We ran r2SCAN+rVV10 on Cs₆Ag₂Br₃Cl in C2/m and found that its electron density-of-states effective mass is 0.64 m0, its effective density of states in the conduction band at 300 K is 1.3e+19 per cm³, its energy difference between the first and second conduction bands is 0.12 eV, its m_h* is 4.3 m0, its density of states effective mass of holes is 9.3 m0 and its effective density of states in the valence band at 300 K is 7.1e+20 per cm³. When Co(VO)₂(PO₄)₂ in P2₁/c is calculated with r2SCAN+U, the electron density-of-states effective mass is 12 m0, the effective density of states in the conduction band at 300 K is 1e+21 per cm³, the spacing of the two lowest conduction bands in the spin channel of the CBM is 0.00 eV, the density of states effective mass of holes is 20 m0, the effective density of states in the valence band at 300 K is 2.2e+21 per cm³ and the VB1–VB2 splitting in the spin channel of the VBM is 0.00 eV. We ran r2SCAN+rVV10 on RbAtF in I4/mmm and found that its electron density-of-states effective mass is 0.74 m0, its effective density of states in the conduction band at 300 K is 1.6e+19 per cm³, its energy difference between the first and second conduction bands is 2.50 eV, its m_h* is 0.87 m0, its density of states effective mass of holes is 4.0 m0 and its effective density of states in the valence band at 300 K is 2e+20 per cm³. We ran r2SCAN+rVV10 on C₉H₁₆O in P3₁ and found that its electron density-of-states effective mass is 6.9 m0, its effective density of states in the conduction band at 300 K is 4.6e+20 per cm³, its energy difference between the first and second conduction bands is 0.21 eV, its m_h* is 19 m0, its density of states effective mass of holes is 12 m0 and its effective density of states in the valence band at 300 K is 1.1e+21 per cm³. We ran DFT (r2SCAN) on AgCuAl₂S₄ in I4̄2m and found that its electron density-of-states effective mass is 0.26 m0, its effective density of states in the conduction band at 300 K is 3.3e+18 per cm³, its energy difference between the first and second conduction bands is 0.84 eV, its m_h* is 1.4 m0, its density of states effective mass of holes is 2.5 m0 and its effective density of states in the valence band at 300 K is 9.6e+19 per cm³. When C10H11Br3N4NiO in P-1 is calculated with r2SCAN+rVV10, the electron density-of-states effective mass is 5.2 m0, the effective density of states in the conduction band at 300 K is 3e+20 per cm³, the spacing of the two lowest conduction bands in the spin channel of the CBM is 0.01 eV, the energy offset to the CBM of the other spin channel is 0.01 eV, the m_h* is 9.7 m0 and the density of states effective mass of holes is 4.4 m0. When chalcopyrite ZnGeP2 in I-42d is calculated with DFT (r2SCAN), the electron density-of-states effective mass is 1.1 m0, the effective density of states in the conduction band at 300 K is 3e+19 per cm³, the energy difference between the first and second conduction bands is 0.00 eV, the m_h* is 0.39 m0, the density of states effective mass of holes is 0.53 m0 and the effective density of states in the valence band at 300 K is 9.6e+18 per cm³. In the lab, it shows a hole mass of 0.5 m_e (chalcopyrite). When Rb2SeS2 in Cmc21 is calculated with r2SCAN+rVV10, the electron density-of-states effective mass is 0.96 m0, the effective density of states in the conduction band at 300 K is 2.3e+19 per cm³, the energy difference between the first and second conduction bands is 0.90 eV, the m_h* is 3.4 m0, the density of states effective mass of holes is 4.7 m0 and the effective density of states in the valence band at 300 K is 2.5e+20 per cm³. We ran r2SCAN+rVV10 on K₂RuCl₆ in C2/m and found that its electron density-of-states effective mass is 13 m0, its effective density of states in the conduction band at 300 K is 1.1e+21 per cm³, its spacing of the two lowest conduction bands in the spin channel of the CBM is 0.00 eV, its m_h* is 5.5 m0, its density of states effective mass of holes is 7.1 m0 and its effective density of states in the valence band at 300 K is 4.8e+20 per cm³. When Li4YOsO6 in C2 is calculated with DFT (r2SCAN), the electron density-of-states effective mass is 11 m0, the effective density of states in the conduction band at 300 K is 9.5e+20 per cm³, the spacing of the two lowest conduction bands in the spin channel of the CBM is 0.02 eV, the m_h* is 7.9 m0, the density of states effective mass of holes is 6.4 m0 and the effective density of states in the valence band at 300 K is 4e+20 per cm³. We ran r2SCAN+rVV10 on C₇NClF₄ in Pca2₁ and found that its electron density-of-states effective mass is 3.3 m0, its effective density of states in the conduction band at 300 K is 1.5e+20 per cm³, its energy difference between the first and second conduction bands is 0.00 eV, its m_h* is 15 m0, its density of states effective mass of holes is 14 m0 and its effective density of states in the valence band at 300 K is 1.4e+21 per cm³. We ran DFT (r2SCAN) on SrPdS2 in Cmcm and found that its electron density-of-states effective mass is 1.3 m0, its effective density of states in the conduction band at 300 K is 3.9e+19 per cm³, its energy difference between the first and second conduction bands is 0.77 eV, its m_h* is 1.9 m0, its density of states effective mass of holes is 6.6 m0 and its effective density of states in the valence band at 300 K is 4.2e+20 per cm³.